Calculated properties

Within DFT (PBEsol), AuIn$_3$As$_2$Te$_2$ (space group P$\bar{4}$m2) (applied [110]–[001] shear of +4.5%) is found to have a lowest zone-centre optic mode frequency (negative when imaginary) of 19.18 cm⁻¹.
Within MACE-MPA-0 (machine-learned potential), TiCr$_5$ (space group C2/m) (-2.4% (010) biaxial strain) is found to have a lowest zone-centre optic mode frequency (negative when imaginary) of 182.7 cm⁻¹.
ZnIn$_4$Sb$_4$S (space group R3m) was studied in PET-OMat-S (machine-learned potential), where its lowest zone-centre optic mode frequency (negative when imaginary) equals -35.11 cm⁻¹.
Ba2MnTeO6 (space group Fm-3m) (+1.5% biaxial strain in the (001) plane) was studied in HSE06 hybrid DFT (remark: not the ground state), where its lowest zone-centre optic mode frequency (negative when imaginary) equals 84.01 cm⁻¹.
LaYPtPd (space group Amm2) was studied in DFT (PBEsol), where its lowest zone-centre optic mode frequency (negative when imaginary) equals 69.38 cm⁻¹, its electron-phonon coupling strength λ equals 0.325 and its mean free path of electrons at 300 K equals 7.052 nm.
In experiments on unstrained PbTiO3 (P4mm), the electronic permittivity is 7 (300 K) and the refractive index is 2.6977 (at 589 nm). tetragonal PbTiO3 (space group P4mm) (+0.75% shear strain between [001] and [100]) was studied in r2SCAN meta-GGA, where its lowest zone-centre optic mode frequency (negative when imaginary) equals 98.90 cm⁻¹, its mean electronic dielectric constant ε$_∞$ equals 5.936 and its isotropically averaged refractive index n(λ → ∞) equals 2.436.
Within r2SCAN meta-GGA, LaNbAl4 (space group F-43m) (on the lattice of ScNbAl4) is found to have a lowest zone-centre optic mode frequency (negative when imaginary) of 132.8 cm⁻¹.
CdZn3Se3Te (space group Cm) was studied in MACE-MPA-0 (machine-learned potential), where its lowest zone-centre optic mode frequency (negative when imaginary) equals 30.02 cm⁻¹.
Within r2SCAN meta-GGA, InAl2N3 (space group I-4m2) (+1.5% uniaxial strain along [110]) is found to have a lowest zone-centre optic mode frequency (negative when imaginary) of 162.8 cm⁻¹, an average κ$_L$ at 300 K of 94.34 W m⁻¹ K⁻¹, an in-plane (⊥ c) lattice thermal conductivity at 300 K of 114.7 W m⁻¹ K⁻¹ and an orientation-averaged phonon thermal conductivity at 300 K for isotopically pure material of 94.95 W m⁻¹ K⁻¹.
Within r2SCAN meta-GGA, K2MgZrS4 (space group P2/m) is found to have a lowest zone-centre optic mode frequency (negative when imaginary) of 78.40 cm⁻¹.
Within DFT (PBEsol), Mg$_2$Hg$_2$S$_3$Se (space group R3m) (-3% (11$\bar{2}$0) biaxial strain) is found to have a lowest zone-centre optic mode frequency (negative when imaginary) of 17.43 cm⁻¹.
Pb$_3$Ge$_2$SeTe$_4$ (space group R3m) was studied in DFT (PBEsol), where its lowest zone-centre optic mode frequency (negative when imaginary) equals -30.54 cm⁻¹.